Simulation summary

Compound; System; Functional; Remark; Initial-state Al 2p binding-energy shift caused by the defect (one atom 2.2 Å from the defect's centre) [eV]; Initial-state O 1s binding-energy shift caused by the defect (one atom 2.2 Å from the defect's centre) [eV]; Initial-state Al 2p binding-energy shift caused by the defect (one atom 2.3 Å from the defect's centre) [eV]; Initial-state O 1s binding-energy shift caused by the defect (one atom 2.5 Å from the defect's centre) [eV]; Initial-state O 1s binding-energy shift caused by the defect (one atom 2.6 Å from the defect's centre) [eV]; Initial-state O 1s binding-energy shift caused by the defect (one atom 2.7 Å from the defect's centre) [eV]
Al2O3/Al0.25Ga0.75N(0001); "O vacancy (charge +2; 2.9 Å into the amorphous Al2O3 from the interface at the N face (000-1) of Al0.25Ga0.75N; nearest its centre are Al at 2.2 Å, O at 2.2 Å and Al at 2.3 Å) in a stack"; PBEsol on HSE06 geometries; "atoms' shifts narrowly missed their lab check; one small model of the interface; the glass has partly ordered; includes a wider rearrangement of the stack; atoms move off their sites"; 0.82; 1.35; 1.42; 1.09; 1.10; 0.59